Crystal  Space group  Theory  Computed Eg [eV]
Mg₂MnWN₄  Pmn2₁, no. 31  HSE06  3.94